First-principles data

According to HSEsol, monoclinic Co<sub>2</sub>P<sub>2</sub>SeS (P2<sub>1</sub>, no. 4) (remark: doubtful) has a hole mass (harmonic mean over directions) of 0.320 m_e.